Computed values

Within the Bethe-Salpeter equation (on r2SCAN's bands), layered LiNbO2 (gap: HSE06) is found to have a BSE-calculated electron–hole binding energy of the lowest-lying spin-singlet exciton of 0.181 eV, a splitting between the lowest singlet and the lowest bright exciton of 0.000 meV, a splitting between the lowest singlet and the first non-dark singlet of 0.000 meV, a total oscillator strength of the first bright excitonic transition of 1.98 per nm³, a polarization-maximized oscillator strength of the lowest bright excitonic transition of 3.0 per nm³ and an exciton singlet–triplet splitting of 57.4 meV.
BaO8SeV2 in Pnma (gap: HSE06) was studied in the Bethe-Salpeter equation (on r2SCAN's bands), where its BSE-calculated electron–hole binding energy of the lowest-lying spin-singlet exciton equals 1.104 eV, its splitting between the lowest singlet and the lowest bright exciton equals 0.000 meV, its splitting between the lowest singlet and the first non-dark singlet equals 0.000 meV and its exciton singlet–triplet splitting equals 208.9 meV.
InMg11S8Se4 in P1 was studied in the Bethe-Salpeter equation (on r2SCAN's bands), where its BSE-calculated electron–hole binding energy of the lowest-lying spin-singlet exciton equals 0.519 eV, its total oscillator strength of the first bright excitonic transition equals 0.12 per nm³, its polarization-maximized oscillator strength of the lowest bright excitonic transition equals 0.4 per nm³ and its exciton singlet–triplet splitting equals 120.1 meV.
Within the Bethe-Salpeter equation (on r2SCAN's bands), B6O3N4 in P63/m (gap: G0W0) is found to have a BSE-calculated electron–hole binding energy of the lowest-lying spin-singlet exciton of 1.150 eV, a splitting between the lowest singlet and the lowest bright exciton of 107 meV, a splitting between the lowest singlet and the first non-dark singlet of 107 meV, a total oscillator strength of the first bright excitonic transition of 20.15 per nm³, a polarization-maximized oscillator strength of the lowest bright excitonic transition of 30.2 per nm³ and an exciton singlet–triplet splitting of 175.2 meV.
AlF31Mg7OZn8 in Cmm2 (gap: HSE06) was studied in the Bethe-Salpeter equation (on r2SCAN's bands), where its BSE-calculated electron–hole binding energy of the lowest-lying spin-singlet exciton equals 0.982 eV, its splitting between the lowest singlet and the first non-dark singlet equals 0.000 meV and its exciton singlet–triplet splitting equals 43.5 meV.
Hf3O8Si in I-42m was studied in the Bethe-Salpeter equation (on r2SCAN's bands), where its BSE-calculated electron–hole binding energy of the lowest-lying spin-singlet exciton equals 0.964 eV, its splitting between the lowest singlet and the lowest bright exciton equals 415 meV, its splitting between the lowest singlet and the first non-dark singlet equals 311 meV and its exciton singlet–triplet splitting equals 40.0 meV.
Within the Bethe-Salpeter equation (on r2SCAN's bands), La4O5Te in I-4 (gap: HSE06) is found to have a BSE-calculated electron–hole binding energy of the lowest-lying spin-singlet exciton of 0.367 eV, a splitting between the lowest singlet and the lowest bright exciton of 0.000 meV, a splitting between the lowest singlet and the first non-dark singlet of 0.000 meV, a total oscillator strength of the first bright excitonic transition of 0.91 per nm³, a polarization-maximized oscillator strength of the lowest bright excitonic transition of 2.7 per nm³ and an exciton singlet–triplet splitting of 40.3 meV.
the barium iodide BaI2 in P4_2/mnm was studied in the Bethe-Salpeter equation (on r2SCAN's bands), where its BSE-calculated electron–hole binding energy of the lowest-lying spin-singlet exciton equals 0.966 eV, its splitting between the lowest singlet and the lowest bright exciton equals 177 meV, its splitting between the lowest singlet and the first non-dark singlet equals 177 meV, its total oscillator strength of the first bright excitonic transition equals 0.12 per nm³, its polarization-maximized oscillator strength of the lowest bright excitonic transition equals 0.2 per nm³ and its exciton singlet–triplet splitting equals 57.3 meV.
the bismuth titanium fluoride Bi6TiF22 in P-1 was studied in the Bethe-Salpeter equation (on r2SCAN's bands), where its BSE-calculated electron–hole binding energy of the lowest-lying spin-singlet exciton equals 1.468 eV, its splitting between the lowest singlet and the first non-dark singlet equals 163 meV and its exciton singlet–triplet splitting equals 333.2 meV.
Experiment gives O2Si (α-quartz, P3121) an exciton binding energy of 0.6 eV (single crystal, approximate, absorption edge minus first exciton peak). O2Si in R-3m (gap: G0W0) was studied in the Bethe-Salpeter equation (on r2SCAN's bands), where its BSE-calculated electron–hole binding energy of the lowest-lying spin-singlet exciton equals 1.332 eV, its splitting between the lowest singlet and the lowest bright exciton equals 907 meV, its splitting between the lowest singlet and the first non-dark singlet equals 907 meV, its total oscillator strength of the first bright excitonic transition equals 0.26 per nm³, its polarization-maximized oscillator strength of the lowest bright excitonic transition equals 0.4 per nm³ and its exciton singlet–triplet splitting equals 171.9 meV.
Within the Bethe-Salpeter equation (on r2SCAN's bands), F3H2NZn2 in P2_1/m (gap: HSE06) is found to have a BSE-calculated electron–hole binding energy of the lowest-lying spin-singlet exciton of 0.958 eV, a splitting between the lowest singlet and the lowest bright exciton of 134 meV, a splitting between the lowest singlet and the first non-dark singlet of 134 meV, a total oscillator strength of the first bright excitonic transition of 0.90 per nm³, a polarization-maximized oscillator strength of the lowest bright excitonic transition of 2.7 per nm³ and an exciton singlet–triplet splitting of 220.3 meV.
In the lab, CdCl2 (R-3m) shows an exciton binding energy of 0.5 eV. the cadmium chloride CdCl2 in P4_2/mnm (gap: HSE06) was studied in the Bethe-Salpeter equation (on r2SCAN's bands), where its BSE-calculated electron–hole binding energy of the lowest-lying spin-singlet exciton equals 0.354 eV, its splitting between the lowest singlet and the lowest bright exciton equals 345 meV, its splitting between the lowest singlet and the first non-dark singlet equals 345 meV and its exciton singlet–triplet splitting equals 39.6 meV.
KAgGeF6 in P312 was studied in the Bethe-Salpeter equation (on r2SCAN's bands), where its BSE-calculated electron–hole binding energy of the lowest-lying spin-singlet exciton equals 3.139 eV, its splitting between the lowest singlet and the lowest bright exciton equals 2423 meV, its splitting between the lowest singlet and the first non-dark singlet equals 0.000 meV, its total oscillator strength of the first bright excitonic transition equals 0.23 per nm³, its polarization-maximized oscillator strength of the lowest bright excitonic transition equals 0.4 per nm³ and its exciton singlet–triplet splitting equals 548.3 meV.
As4S3 in P2_1/m (gap: HSE06) was studied in the Bethe-Salpeter equation (on r2SCAN's bands), where its BSE-calculated electron–hole binding energy of the lowest-lying spin-singlet exciton equals 0.586 eV, its splitting between the lowest singlet and the first non-dark singlet equals 41 meV and its exciton singlet–triplet splitting equals 187.4 meV.
Within the Bethe-Salpeter equation (on r2SCAN's bands), the gallium tin iridium oxide Ga19Sn5IrO40 in Cm is found to have a BSE-calculated electron–hole binding energy of the lowest-lying spin-singlet exciton of 0.305 eV.
Within the Bethe-Salpeter equation (on r2SCAN's bands), MgCdSiS4 in I-4 is found to have a BSE-calculated electron–hole binding energy of the lowest-lying spin-singlet exciton of 0.283 eV, a splitting between the lowest singlet and the lowest bright exciton of 0.000 meV, a splitting between the lowest singlet and the first non-dark singlet of 0.000 meV and an exciton singlet–triplet splitting of 230.9 meV.
Ca17CuMo6O35F in P1 (gap: HSE06) was studied in the Bethe-Salpeter equation (on r2SCAN's bands), where its BSE-calculated electron–hole binding energy of the lowest-lying spin-singlet exciton equals 1.130 eV and its exciton singlet–triplet splitting equals 253.3 meV.
Within the Bethe-Salpeter equation (on r2SCAN's bands), Ge12O48PbSi11 in C2 (gap: G0W0) is found to have a BSE-calculated electron–hole binding energy of the lowest-lying spin-singlet exciton of 2.082 eV and an exciton singlet–triplet splitting of 475.7 meV.
the cesium lithium oxide CsLiO in P4/nmm (gap: G0W0) was studied in the Bethe-Salpeter equation (on r2SCAN's bands), where its BSE-calculated electron–hole binding energy of the lowest-lying spin-singlet exciton equals 0.386 eV, its splitting between the lowest singlet and the lowest bright exciton equals 0.000 meV, its splitting between the lowest singlet and the first non-dark singlet equals 0.000 meV, its total oscillator strength of the first bright excitonic transition equals 0.53 per nm³, its polarization-maximized oscillator strength of the lowest bright excitonic transition equals 0.8 per nm³ and its exciton singlet–triplet splitting equals 10.8 meV.
Within the Bethe-Salpeter equation (on r2SCAN's bands), Mo8O48Rb8Sb6TeW in C2 (gap: HSE06) is found to have a BSE-calculated electron–hole binding energy of the lowest-lying spin-singlet exciton of 0.602 eV, a total oscillator strength of the first bright excitonic transition of 0.16 per nm³, a polarization-maximized oscillator strength of the lowest bright excitonic transition of 0.5 per nm³ and an exciton singlet–triplet splitting of 299.2 meV.